Mo Σ7 (321)[-111] symmetric tilt GB (bcc) containing Ge, one solute atom per 0.93 nm² by PBEsol (remark: the same calculation in r2SCAN missed its lab check) → ΔE_seg for the most stable segregation site, bulk Mo substitutional reference (negative = attractive) -0.85 eV